First-principles data

According to PET-OMAD-S (machine-learned potential), B incorporated on the Si sublattice (BSi) in trigonal CdSiCTe (P3m1) (1 of 9 replaced) has a substitution energy of 0.4 eV.
At the PBEsol level, Au incorporated on the Co sublattice (AuCo) in fluorite-type cobalt disilicide (Fm3̄m) (1 of 8 replaced) shows a substitution energy of 2.0 eV.
At the r²SCAN level, Au substituting for Ir in Nb3Ir (Pm-3n) (1 in 8) shows a substitution energy of 1.5 eV.
According to PBE+D3(BJ), Cr incorporated on the W sublattice (CrW) (next to 6 S) in trigonal ordered WS₁.₅Se₀.₅ (P3m1) (1 of 8 replaced) (remark: doubtful) has a substitution energy of 0.6 eV.
According to PBE, Be incorporated on the Al sublattice (BeAl) (site 2 of 2) in rhombohedral ordered Ga₀.₅Al₀.₅As (R3m) (1 of 8 replaced) has a substitution energy of 1.2 eV.
According to PBE, substitutional Mg (MgAg) in hcp metallic silver (P6₃/mmc) (1 of 36 replaced) (remark: doubtful: it includes the strain energy of another functional's geometry) has a substitution energy of -0.8 eV.
At the PBE level, S incorporated on the N sublattice (SN) (next to 1 Mo and 2 W) in triclinic AlMo₂WN₄ (P1) (1 of 12 replaced) shows a substitution energy of -1.2 eV.
According to PBE+D3(BJ), P substituting for N (site 3 of 6) in AlB5N6 (Cm) (1 in 24) (remark: doubtful: it includes the strain energy of another functional's geometry) has a substitution energy of 4.3 eV.
At the PET-OMAD-S (machine-learned potential) level, Hg incorporated on the Ga sublattice (HgGa) in trigonal GaIn₂As₂Sb (P3m1) (1 of 4 replaced) shows a substitution energy of 0.7 eV.
According to PET-OMAD-S (machine-learned potential), Zn substituting for Ga in Mo6GaAl (Pm-3) (1 in 4) has a substitution energy of 0.8 eV.
According to AM05, S incorporated on the N sublattice (SN) (next to 4 Hf and 2 Zr) in triclinic ordered Hf₁.₅Zr₁.₅CN (P1) (1 of 6 replaced) (remark: doubtful: it includes the strain energy of another functional's geometry) has a substitution energy of 1.6 eV.
According to PBEsol, Cl incorporated on the Se sublattice (ClSe) in tetragonal Mg₄P₂Se (P4/mmm) (1 of 4 replaced) (remark: doubtful: it includes the strain energy of another functional's geometry) has a substitution energy of -1.4 eV.